First-principles data

Compound	Space group	Case	observed	Theory	Magnetic moment [μB/atom]
alpha′-FeCo	-	(110)-oriented surface, 6.0 Å thick film	-	GGA-PBE	2.26
hcp Ni	P63/mmc	-	Ni (Fm-3m): saturation moment per atom 0.6 μB (bulk value)	GGA-PBE	0.66